compound, space group, case, functional, remark, result
PrTeI, "Pmmn, no. 59", interstitial hydrogen (H_i), "r2SCAN+rVV10, against HSE06's band edges", 4f levels left out, ionisation energy of the defect's deepest level with respect to the closer band edge 1.03 eV; donor transition level below the conduction band minimum 1.17 eV; acceptor ionization energy 1.03 eV; H⁺ interstitial formation energy at the valence band edge 0.71 eV
ordered Hg0.25Cd0.75S, "P-43m, no. 215", interstitial hydrogen (H_i), a hydrogen-like model (on r2SCAN+rVV10's band mass), a hydrogen-like estimate, ionisation energy of the defect's deepest level with respect to the closer band edge 0.01 eV; donor transition level below the conduction band minimum 0.01 eV
Tl2HgSiSe4, "I-42m, no. 121", substitutional arsenic impurity at the selenium site (As_Se), "r2SCAN+rVV10, against HSE06's band edges", -, ionisation energy of the defect's deepest level with respect to the closer band edge 0.43 eV; acceptor ionization energy 0.43 eV
RbYSe2, "R-3m, no. 166", substitutional arsenic impurity at the selenium site (As_Se), "r2SCAN+rVV10, against HSE06's band edges", -, ionisation energy of the defect's deepest level with respect to the closer band edge 1.17 eV; acceptor ionization energy 1.17 eV
TbAs3S6, "P21/m, no. 11", interstitial hydrogen (H_i), "r2SCAN+rVV10, against HSE06's band edges", 4f levels left out, ionisation energy of the defect's deepest level with respect to the closer band edge 0.57 eV; donor transition level below the conduction band minimum 0.57 eV; acceptor ionization energy 0.76 eV
Zn2Sn2SbP3, C2, interstitial H, "r2SCAN+rVV10, against HSE06's band edges", -, ionisation energy of the defect's deepest level with respect to the closer band edge 0.34 eV; donor transition level below the conduction band minimum 0.34 eV; acceptor ionization energy 0.71 eV; H⁺ interstitial formation energy at the valence band edge 0.92 eV
K2PtSe2, "Immm, no. 71", substitutional arsenic impurity at the selenium site (As_Se), "r2SCAN+rVV10, against HSE06's band edges", -, ionisation energy of the defect's deepest level with respect to the closer band edge 0.64 eV; dopant acceptor ionisation energy from the valence-band edge 1.36 eV
BaNd2S4, "Pnma, no. 62", substitutional phosphorus impurity at the sulfur site (P_S), "r2SCAN+rVV10, against HSE06's band edges", 4f levels left out, ionisation energy of the defect's deepest level with respect to the closer band edge 0.97 eV; donor transition level below the conduction band minimum 1.49 eV; dopant acceptor ionisation energy from the valence-band edge 0.97 eV
YTa3N6, "P21/m, no. 11", interstitial carbon (C_i), "r2SCAN, against HSE06's band edges", -, ionisation energy of the defect's deepest level with respect to the closer band edge 0.33 eV
CdZnSi2As4, "I-4, no. 82", substitutional boron impurity at the silicon site (B_Si), a hydrogen-like model (on r2SCAN's band mass), a hydrogen-like estimate, ionisation energy of the defect's deepest level with respect to the closer band edge 0.03 eV; acceptor ionization energy 0.03 eV
Sc3RhO6, "R-3, no. 148", vacancy on the rhodium sublattice (V_Rh), "r2SCAN, against HSE06's band edges", -, ionisation energy of the defect's deepest level with respect to the closer band edge 1.11 eV
Bi4O4Se3, Amm2, Pb on Bi's site, a hydrogen-like model (on r2SCAN's band mass), a hydrogen-like estimate, ionisation energy of the defect's deepest level with respect to the closer band edge 0.00 eV; dopant acceptor ionisation energy from the valence-band edge 0.00 eV
Al2SnO5, "Cmcm, no. 63", substitutional tantalum impurity at the aluminum site (Ta_Al), "r2SCAN, against HSE06's band edges", -, ionisation energy of the defect's deepest level with respect to the closer band edge 1.54 eV
ordered Mg0.25Cd0.75S, "P-43m, no. 215", substitutional phosphorus impurity at the sulfur site (P_S), "r2SCAN+rVV10, against HSE06's band edges", -, ionisation energy of the defect's deepest level with respect to the closer band edge 1.24 eV; acceptor ionization energy 1.24 eV; classical carrier capture barrier ΔEb 0.53 eV; photon energy at the acceptor emission maximum 0.99 eV
lanthanum dimolybdate, "P1, no. 1", interstitial copper (Cu_i), "r2SCAN, against HSE06's band edges", -, ionisation energy of the defect's deepest level with respect to the closer band edge 1.80 eV
germanium(II) fluoride, "P212121, no. 19", interstitial hydrogen (H_i), "r2SCAN+rVV10, against HSE06's band edges", -, ionisation energy of the defect's deepest level with respect to the closer band edge 2.54 eV; donor transition level below the conduction band minimum 2.65 eV; acceptor ionization energy 2.54 eV; H⁺ interstitial formation energy at the valence band edge -0.70 eV
CdBe2Se3, "Fdd2, no. 43", substitutional arsenic impurity at the selenium site (As_Se), "r2SCAN, against HSE06's band edges", -, ionisation energy of the defect's deepest level with respect to the closer band edge 0.98 eV; dopant acceptor ionisation energy from the valence-band edge 0.98 eV
Sc4C3, "I-43d, no. 220", substitutional boron impurity at the carbon site (B_C), a hydrogen-like model (on r2SCAN+rVV10's band mass), a hydrogen-like estimate, ionisation energy of the defect's deepest level with respect to the closer band edge 0.00 eV; dopant acceptor ionisation energy from the valence-band edge 0.00 eV
arsenic monosulfide, "C2/c, no. 15", interstitial hydrogen (H_i), "r2SCAN+rVV10, against HSE06's band edges", -, ionisation energy of the defect's deepest level with respect to the closer band edge 1.18 eV; donor transition level below the conduction band minimum 1.30 eV; acceptor ionization energy 1.18 eV; H⁺ interstitial formation energy at the valence band edge 0.53 eV
Cu2SiTe2Se, "Cmc21, no. 36", interstitial nitrogen (N_i), "r2SCAN, against HSE06's band edges", -, ionisation energy of the defect's deepest level with respect to the closer band edge 0.29 eV
ordered InSb0.125As0.875, "F-43m, no. 216", interstitial hydrogen (H_i), a hydrogen-like model (on r2SCAN+rVV10's band mass), a hydrogen-like estimate, ionisation energy of the defect's deepest level with respect to the closer band edge 0.00 eV; donor transition level below the conduction band minimum 0.00 eV
GaNb3O9, "Pmc21, no. 26", interstitial cobalt (Co_i), "r2SCAN, against HSE06's band edges", -, ionisation energy of the defect's deepest level with respect to the closer band edge 1.89 eV
Ag2HgGeTeS3, Cm, interstitial H, a hydrogen-like model (on r2SCAN+rVV10's band mass), a hydrogen-like estimate, ionisation energy of the defect's deepest level with respect to the closer band edge 0.01 eV; donor transition level below the conduction band minimum 0.01 eV
ordered Cd0.8Zn0.2Te, "R3m, no. 160", vacancy on the cadmium sublattice (V_Cd), "r2SCAN+rVV10, against HSE06's band edges", -, ionisation energy of the defect's deepest level with respect to the closer band edge 0.72 eV
magnesium difluoride, "Pa-3, no. 205", substitutional lithium impurity at the magnesium site (Li_Mg), "r2SCAN, against HSE06's band edges", -, ionisation energy of the defect's deepest level with respect to the closer band edge 2.85 eV; acceptor ionization energy 2.85 eV; classical carrier capture barrier ΔEb 0.73 eV; photon energy at the acceptor emission maximum 3.15 eV
Hg2CdTe2S, "Cmc21, no. 36", interstitial hydrogen (H_i), a hydrogen-like model (on r2SCAN+rVV10's band mass), a hydrogen-like estimate, ionisation energy of the defect's deepest level with respect to the closer band edge 0.00 eV; donor transition level below the conduction band minimum 0.00 eV
PtSiSb, "Pbca, no. 61", interstitial hydrogen (H_i), a hydrogen-like model (on r2SCAN+rVV10's band mass), a hydrogen-like estimate, ionisation energy of the defect's deepest level with respect to the closer band edge 0.01 eV; donor transition level below the conduction band minimum 0.01 eV
Zr5Ti7O24, "Pc, no. 7", interstitial magnesium (Mg_i), "r2SCAN, against HSE06's band edges", -, ionisation energy of the defect's deepest level with respect to the closer band edge 0.74 eV
dizinc titanate, "Imma, no. 74", interstitial cobalt (Co_i), "r2SCAN, against HSE06's band edges", -, ionisation energy of the defect's deepest level with respect to the closer band edge 1.55 eV
BiAs2S4, "P1, no. 1", interstitial hydrogen (H_i), "r2SCAN+rVV10, against HSE06's band edges", -, ionisation energy of the defect's deepest level with respect to the closer band edge 0.57 eV; donor transition level below the conduction band minimum 0.57 eV; acceptor ionization energy 1.27 eV; H⁺ interstitial formation energy at the valence band edge -0.30 eV
MgSnAsP, I212121, Li on Mg's site, a hydrogen-like model (on r2SCAN+rVV10's band mass), a hydrogen-like estimate, ionisation energy of the defect's deepest level with respect to the closer band edge 0.04 eV; dopant acceptor ionisation energy from the valence-band edge 0.04 eV
Cs2PbO2, "P-1, no. 2", substitutional thallium impurity at the lead site (Tl_Pb), "r2SCAN+rVV10, against HSE06's band edges", -, ionisation energy of the defect's deepest level with respect to the closer band edge 1.31 eV; dopant acceptor ionisation energy from the valence-band edge 1.31 eV